Crystal & Symmetry & Theory & ΔEf [eV per atom] & observed \\
\hline
triclinic FeVO4 & P-1 & r2SCAN+U & -2.07 & formation enthalpy -277.72 kcal/mol (298 K) \\
monoclinic Bi4Zn3Ni3O16 & P21/c, #14 & r2SCAN+U & -1.14 & - \\
hexagonal Nb4AlC2 & P63/mmc, #194 & DFT (r2SCAN) & -0.60 & - \\
CdGaSbS & R3m & DFT (r2SCAN) & -0.51 & - \\
HfMoSi & Pnma & vdW-DF-cx & -0.72 & - \\
CsK(ClO4)2 & P21/m & DFT (r2SCAN) & -0.74 & - \\
triclinic Na4TiO4 & P-1, #2 & DFT (r2SCAN) & -2.31 & - \\
orthorhombic Ba5In4Te4S7 & Imm2, #44 & r2SCAN+rVV10 & -1.57 & - \\